{"formula": "a-InGaZnO4 at a low density of 5.24 g/cm³", "case": "Zn atom (bonded to 4 O at 1.92 to 2.18 Å), defect-free, quenched sample 4", "xc": "HSE06 on r²SCAN geometries", "remark": "such values missed their lab check; a learned potential made the glass", "zinc-67 quadrupolar coupling C_Q [MHz]": 32.3}